When the boron vacancy in hexagonal BN (at the measured lattice, charge 0, spin 1/2, about C2v symmetry, nucleus: B with 3 N at 1.40 to 1.45 Å, 1.4 Å from the atom with the most spin, mean of 2 alike) is calculated with r2SCAN on HSE06 geometries (remark: may be spin-contaminated), the boron-11 quadrupole coupling constant (QCC) is 3.54 MHz and the net spin within the atom's Voronoi cell is 0.001 electrons.